First-principles data

[r2SCAN+rVV10] am-SiO2 with a surface OH concentration of 4.1 per nm², C atom (in a molecule with no bond to the surface; bonded to 3 H and C; one of 4 alike) of intact adsorbed SiH3(NiPr2), adsorbed at a surface density of 0.69 × 10¹⁴ per cm² (remark: one small patch, and a learned potential made the glass; the surface is metastable, as it has a lower form; at best metastable, as a reacted form is lower): bond length C-H = 1.09 Å, bond length C-C = 1.53 Å, height above the adsorbate-free surface's top heavy atom = 1.4 Å